Simulation summary

| formula | theory | remark | thermochemical threshold energy at 0 K [eV] |
|---|---|---|---|
| gas-phase dissociative ionization e⁻ + CoMe → Co + CH3⁺ + 2 e⁻ | ωB97M-V//ωB97X-D3(BJ) | not checked against measurements; the double hybrid and the other functionals disagree | 12.34 |
| gas-phase electron-impact dissociative ionization Sn(O)H + e⁻ → H⁺ + SnO + 2e⁻ | r2SCAN-D4//ωB97X-D3(BJ) | not checked against measurements | 14.54 |